First-principles data

At the LAK on r2SCAN geometries level, an O atom (neighbours Ga at 1.91 Å (which has 3 O), Zn at 1.92 Å (4 O), Zn at 1.94 Å (3 O), Zn at 2.09 Å (4 O); 2.81 Å from the defect) at an O vacancy (charge +1; the missing O was bonded to 1 In, 1 Ga and 1 Zn; nearest metals Ga at 1.6 Å, Zn at 2.4 Å, In at 3.3 Å, Zn at 3.3 Å and Zn at 3.4 Å) in low-density a-InGaZnO4 (ρ = 5.24 g/cm³) (remark: a learned potential made the glass; this form is never the stable one in HSE06) shows a s-like net spin within the atom's PAW radius of 0.007 electrons and an on-site p spin magnetisation within the PAW radius of 0.063 electrons.